First-principles data

With r²SCAN ΔSCF on HSE06+D3(BJ) geometries, we obtain for a Hf atom (bonded to 1 F at 1.91 Å and 6 O at 2.00 to 2.70 Å; bonded to the added F; 3.2 Å into the amorphous HfO2 from the interface) at an O dangling bond (backed by one Hf) with F in place of the O (charge 0; 1.5 Å into the amorphous HfO2 from the interface) in a stack of single-layer WS2 with an amorphous HfO2 overlayer (remark: atoms' shifts narrowly missed their lab check; one small model of the interface; the frozen core made Hf's shifts 21% too large in test molecules) a Hf 4f core-electron binding energy shift (ΔCEBE), zeroed at the interior average of the amorphous HfO2 film without the defect of 0.30 eV.

With r²SCAN ΔSCF, we obtain for interstitial Co in monoclinic HfO2 (space group P21/c) (charge -1, atom: Hf with 7 O at 2.04 to 2.35 Å and 1 Co at 2.57 Å, 2.6 Å from the defect) (remark: such values missed their lab check, which had only other elements; the frozen core may make Hf's shifts 10 to 20% too large; less sure, as charge may have moved towards the hole) a binding-energy shift of the Hf 4f photoemission peak from its position in the defect-free material of -1.06 eV and a screening contribution to the Hf 4f binding-energy shift with respect to the pristine crystal of -0.44 eV.

With PBEsol ΔSCF on r²SCAN geometries, we obtain for the complex formed by a H interstitial defect and a substitutional Sc impurity at the Hf site (H_i–Sc_Hf) in HZO (space group Pc, monoclinic) (polar orthorhombic phase, Hf and Zr in alternate (001) planes, charge -2, atom: Hf with 1 H at 2.00 Å and 7 O at 2.07 to 2.43 Å, 2.0 Å from the defect) (remark: such values missed their lab check, which had only other elements; the frozen core may make Hf's shifts 10 to 20% too large) a binding-energy shift of the Hf 4f photoemission peak from its position in the defect-free material of -0.43 eV.

With r²SCAN ΔSCF on HSE06 geometries, we obtain for a Hf atom (bonded to 7 O at 2.06 to 2.23 Å; bonded to the added O; 2.3 Å into the amorphous HfO2 from the interface) at a Si dangling bond (backed by three Si) with added O (charge -1; 0.1 Å into the amorphous HfO2 from the interface) in a stack of HfO2 on (001)-oriented Si (remark: atoms' shifts narrowly missed their lab check; one small model of the interface; the frozen core made Hf's shifts 21% too large in test molecules) a Hf 4f core-electron binding energy shift (ΔCEBE), zeroed at the interior average of the amorphous HfO2 film without the defect of -0.42 eV.

Calculations on a Hf atom (bonded to 5 O at 1.98 to 2.26 Å and 1 Hf at 3.23 Å; 1.8 Å from the defect's centre; 1.6 Å into the monoclinic HfO2 from the interface) at an O vacancy (charge 0; 0.8 Å into the monoclinic HfO2 from the interface) in a stack of monoclinic HfO2(001)/amorphous SiO2 stack with r²SCAN ΔSCF on HSE06 geometries (remark: atoms' shifts narrowly missed their lab check; one small model of the interface; the frozen core made Hf's shifts 21% too large in test molecules) yield a Hf 4f CLS vs. the same atom with the defect absent of -0.11 eV.

Calculations on a Hf atom (bonded to 5 O at 2.00 to 2.13 Å and 1 F at 2.35 Å; bonded to the added F; 3.3 Å into the amorphous HfO2 from the interface) at an O vacancy with added F (charge +1; 2.3 Å into the amorphous HfO2 from the interface) in a stack of a-HfO2/a-In2O3 stack with PBEsol ΔSCF on HSE06 geometries (remark: atoms' shifts narrowly missed their lab check; one small model of the interface; the frozen core made Hf's shifts 21% too large in test molecules) yield a Hf 4f CLS vs. the same atom with the defect absent of 0.30 eV, an initial-state part of the defect-induced Hf 4f BE shift (same atom, with vs. without the defect) of 0.31 eV and a final-state relaxation contribution to the Hf 4f BE shift vs. the same atom with no defect of -0.01 eV.

With r²SCAN ΔSCF on HSE06 geometries, we obtain for a Hf atom (bonded to 5 O at 2.00 to 2.19 Å and 1 N at 2.17 Å; bonded to the added N; 1.5 Å into the amorphous HfO2 from the interface) at N on O's site with added H (charge 0; 0.9 Å into the amorphous In3GaZn2O8 from the interface) in a stack of a-HfO2/a-In3GaZn2O8 stack (remark: atoms' shifts narrowly missed their lab check; one small model of the interface; the frozen core made Hf's shifts 21% too large in test molecules) a Hf 4f CLS vs. the same atom with the defect absent of -0.05 eV.

Calculations on a Hf atom (bonded to 5 O at 2.05 to 2.22 Å; 2.1 Å from the defect's centre; 2.8 Å into the monoclinic HfO2(001) from the electrode's outer plane) at an O vacancy (4.5 Å into the monoclinic HfO2(001) from the electrode's outer plane) in a stack of monoclinic HfO2(001) between TiN(111) electrodes with r²SCAN ΔSCF (remark: atoms' shifts narrowly missed their lab check; one small model of the interface; without the defect, a final state screened by an electron from the metal, up to 1 eV under the poorly screened one; a final state screened by an electron from the metal, up to 1 eV under the poorly screened one; the frozen core made Hf's shifts 21% too large in test molecules) yield a Hf 4f CLS vs. the same atom with the defect absent of -0.41 eV.